First-principles data

Calculations on MgCdBr4 in C2/m with r2SCAN+rVV10 yield a hole mass (along b) of 0.86 m_e, a hole mass (at 15° from c) of 2.1 m_e and a hole mass (at 15° from the normal to the bc plane) of 4.1 m_e.
With r2SCAN, we obtain for Sr₃Rh₃Sn in #63 an interband ε2 (0.5 eV) of 36, an interband ε2 (0.75 eV) of 30, an interband ε2 (1 eV) of 25, an interband ε2 (1.25 eV) of 21, an interband ε2 (1.5 eV) of 20 and an interband ε2 (2 eV) of 17.